1. Ga3AgBa in #107, (001) in-plane biaxial strain of +1.6%: HSE06 (remark: without LO-TO splitting) highest-frequency Γ mode without LO–TO splitting 169 1/cm
2. W3HfSe7Te in #156: HSE06+D3(BJ) E_f -0.68 eV per atom
3. scheelite scandium vanadate, (001) in-plane biaxial strain of +1.5%: r2SCAN+D3(BJ) strain energy per atom 5.021 meV per atom, average of the two in-plane principal stresses (tension taken as positive) 5.047 GPa
4. PdPtFe2 in #123: r2SCAN+rVV10 net magnetic moment μ 1.77 μB per atom
5. Zn3Cd3S2Se4 in #156, [1-100] axis strained uniaxially by -0.8%: Stillinger-Weber (force field) volume per atom 24.1 Å^3/atom
6. 2H-tantalum disulfide in #194, [11-20] axis strained uniaxially by +3%: LDA (VWN) DOS near E_F (about ±0.2 eV) 0.808 states/eV per atom
7. Ag3SbO4 in P-43n: optB88-vdW DOS near E_F (about ±0.4 eV) 0.413 states/eV per atom
8. TiTaN in #164: PET-MAD-S 1.6 (machine-learned potential) (remark: without LO-TO splitting) highest-frequency Γ mode without LO–TO splitting 572 1/cm